## BaMg2P2O8 (space group P-3), -1% biaxial strain in the (0001) plane
GGA-PBEsol results
remark: doubtful
harmonic average of the effective mass of holes over crystal directions: 5.325 mₑ

## C16H4I4N4 (space group No. 2)
rVV10 results
min. optical phonon freq. at Γ (imag. as negative): 41.17 cm^-1